DFT results

Formula; Space group; Functional; Result
BrF; P212121, orthorhombic; r2SCAN+rVV10; B0 13 GPa
Ta2ON2; Cmc21, orthorhombic; r²SCAN; "crystal density 11.81 g/cc; E_hull (compound itself excluded from the hull) 24 meV/atom; cohesive energy per atom 7.49 eV per atom"
Gd2Ni2O5; Pnma, orthorhombic; r2SCAN+U; "crystal density 7.45 g/cc; E_hull (compound itself excluded from the hull) 124 meV/atom"
ZrFeSi; P-62m, hexagonal; r²SCAN; "elastic shear modulus 92 GPa; tensile modulus 227 GPa"